Calculated properties

Crystal & Space group & System & Method & Result \\
\hline
calcium pyrovanadate & P$\bar{1}$, triclinic & neutral vanadium monovacancy & r2SCAN meta-GGA & change in net spin moment caused by a single vacancy 1 μB \\
Ag8Zn4Sc3MoF28 & Pm & (101) surface & r2SCAN meta-GGA & specific surface energy 0.5 J m⁻² \\